With PBEsol+DMFT, we obtain for MnCaBaO<sub>4</sub> [I4mm, no. 107] a largest lasting moment of a d shell in the paramagnet of 2.928 μB and a largest instantaneous moment of a d shell of 3.136 μB.

With PBEsol+DMFT, we obtain for BiRhSe [P2<sub>1</sub>3, no. 198] (at 6 gigapascals) a largest lasting moment of a d shell in the paramagnet of 0.012 μB and a largest instantaneous moment of a d shell of 1.153 μB.